DFT results

1. Sr/Mo co-doped orthorhombic Pbcn HfO2 with 6.25% Sr and 6.25% Mo on the cation sites, stress-free, Hf28Sr2Mo2O64 SQS supercell, one configuration: r²SCAN+rVV10 effective coordination number of Sr 6.6, mean bond length of Sr 2.423 Å, effective coordination number of Hf 5.7, mean bond length of Hf 2.083 Å, effective coordination number of Mo 5.1, mean bond length of Mo 1.887 Å